Computed values

We ran r²SCAN+rVV10 on Pb2HfTiO6 in P4/mmm (remark: doubtful: the differences between the cells may be largely numerical noise or rounding) and found that its CBM effective mass is 0.80 m_e.
We ran GGA-PBEsol on F₄LuRb in R-3m, #166 and found that its CBM effective mass is 0.49 m_e.
When O₆PbSr₂Zr in C2/m, #12 (on the lattice of Sr2ZrSnO6) is calculated with GGA-PBE, the CBM effective mass is 0.39 m_e.
When F₈PbSr₃ in C2/m, #12 is calculated with PW91, the CBM effective mass is 0.81 m_e.
We ran BLYP+D3(BJ) on ordered CuIn₀.₅Ga₀.₅O₂ in P-6m2, #187 and found that its CBM effective mass is 0.44 m_e.
We ran BLYP+D3(BJ) on 15R-CSi (-1% biaxial strain in the (0001) plane) and found that its CBM effective mass is 0.37 m_e. When unstrained CSi (15R, R3m) is measured, the electron mass is 1 m_e.
We ran r²SCAN+rVV10 on a sheet of GeSe (+3% biaxial strain in its plane) and found that its CBM effective mass is 0.23 m_e.
We ran GGA-PBEsol on marcasite-type P₂Ru and found that its CBM effective mass is 0.66 m_e.
When AlO₄V in I-4m2, #119 (-0.5% biaxial strain in the (100) plane) is calculated with PW91 (remark: doubtful), the CBM effective mass is 0.42 m_e.
We ran rSCAN on ordered InGa₀.₅Al₀.₅O₃ in P-6m2, #187 and found that its CBM effective mass is 0.26 m_e.
When ordered In₀.₈Ga₀.₂P in Imm2, #44 (-3.6% uniaxial strain along [001]) is calculated with r²SCAN, the CBM effective mass is 0.09 m_e.
When ordered ZnS₀.₅Se₀.₅ in P3m1, #156 is calculated with r²SCAN, the CBM effective mass is 0.16 m_e.
When AlBi₂O₆Sc in R3, #146 (+3% biaxial strain in the (0001) plane, other dimensions held) is calculated with AM05, the CBM effective mass is 0.52 m_e.
When ordered Cd₀.₂₅Zn₀.₇₅O in Pm, #6 is calculated with GGA-PBE, the CBM effective mass is 0.08 m_e.
We ran LDA on HO₂Sc in Cmc2₁, #36 (at 6 GPa) and found that its CBM effective mass is 1.50 m_e.
We ran PBEsol+D3 on ordered Cd₀.₂₅Hg₀.₂₅Zn₀.₅S in P3m1, #156 and found that its CBM effective mass is 0.10 m_e.
When Ge3Hf3N8 in Pm is calculated with GGA-PBEsol, the CBM effective mass is 0.30 m_e.
When CaCdCo₄O₈ in F-43m, #216 is calculated with GGA-PBEsol, the CBM effective mass is 0.84 m_e.
When ordered Cd₀.₅Zn₀.₅S₀.₅Se₀.₅ in P3m1, #156 is calculated with LDA, the CBM effective mass is 0.09 m_e.
When Mg₅O₆Zn in C2/m, #12 (+2% biaxial strain in the (001) plane, other dimensions held) is calculated with GGA-PBE, the CBM effective mass is 0.30 m_e.
When Nb₂O₈Sr₃ in R-3m, #166 is calculated with GGA-PBEsol, the CBM effective mass is 0.43 m_e.
When Ca₂IP in R-3m, #166 is calculated with GLLB-SC, the CBM effective mass is 0.49 m_e.
When AsBiO₄ in I-4, #82 is calculated with GGA-PBEsol, the CBM effective mass is 1.32 m_e.
We ran r²SCAN on ordered Sn₀.₅Si₀.₅O₂ in Cmmm, #65 and found that its CBM effective mass is 0.30 m_e.
When a two-dimensional structure of Bi₂GeTe₄ (-1% uniaxial strain along a shortest lattice vector) is calculated with GGA-PBE, the CBM effective mass is 0.09 m_e.
We ran GGA-PBEsol on ordered Mg₀.₇₅Zn₀.₂₅S₀.₇₅Se₀.₂₅ in Pmm2, #25 and found that its CBM effective mass is 0.22 m_e.
When CGa₂S in R3m, #160 (+1% uniaxial strain along [0001]) is calculated with MS2, the CBM effective mass is 0.33 m_e.
When ScGaAl2N4 in P3m1 is calculated with GGA-PBE, the CBM effective mass is 0.26 m_e.
We ran optB86b-vdW on AlLuO₃ in R32, #155 (on the lattice of ScAlO3) and found that its CBM effective mass is 0.48 m_e.
When a sheet of Ge4SSeTe2 is calculated with LDA (remark: doubtful), the CBM effective mass is 0.19 m_e.
When O₄ScTa in P-4m2, #115 is calculated with r²SCAN (remark: doubtful), the CBM effective mass is 0.72 m_e.
We ran GGA-PBEsol on Al₂LuO₆Sc in I-42m, #121 and found that its CBM effective mass is 1.17 m_e.